Au₄CuGa₂ [Pbam], (110) surface, film thickness 10.9 Å; HSEsol; vacuum work function 4.90 eV
AuIn₈Bi₂ [C2/m], (001) surface, film thickness 14.5 Å; r²SCAN; vacuum work function 4.05 eV
OsOF3 [Cmcm], sheet, 2 layers; rVV10; vacuum work function 7.85 eV
ordered Sn₁.₅Ge₂.₅C [Imm2], (010) surface, film thickness 7.7 Å; HSE06; vacuum work function 4.40 eV
Ti₂InN MAX phase, (112̄0) surface, film thickness 4.6 Å; r²SCAN; vacuum work function 3.78 eV
AuAg₄ [I4/mmm], (001) surface, film thickness 10.3 Å; HSE06; vacuum work function 4.05 eV
WRhPt [I4mm], (100) surface, film thickness 4.1 Å; r²SCAN; vacuum work function 4.61 eV
Ti₃Zn₂Ga [P4/mmm], (110) surface, film thickness 7.9 Å; r²SCAN+SOC; vacuum work function 4.04 eV
AgCuS₆ [C2/m], nanosheet, 1 ML; r²SCAN+D3(BJ); vacuum work function 5.19 eV
HfZrCoAs, (100)-oriented film, ca. 10 Å thick, in the ordered crystal's own setting, outermost As sites occupied by Sb; r²SCAN; vacuum work function 4.18 eV
Zr4GaSnC2 [P-6m2], (11-20) surface, 5.0 Å film; r²SCAN; vacuum work function 3.33 eV
InBi [P6̄m2], (112̄0) surface, film thickness 5.1 Å; optPBE-vdW; vacuum work function 3.80 eV
TiNbFe₄ [P3̄m1], (101̄0) surface, film thickness 8.1 Å; r²SCAN (remark: doubtful); vacuum work function 4.24 eV
MgMnAu₂ [Fm3̄m], (110) surface, film thickness 6.8 Å; r²SCAN+rVV10; vacuum work function 4.28 eV
SrNi₄P₂ [Cmmm], (100) surface, film thickness 9.7 Å; PBEsol; vacuum work function 4.09 eV
ScNi2Sb [P63/mmc], (10-10) surface, 3.6 Å film; EV93; vacuum work function 2.93 eV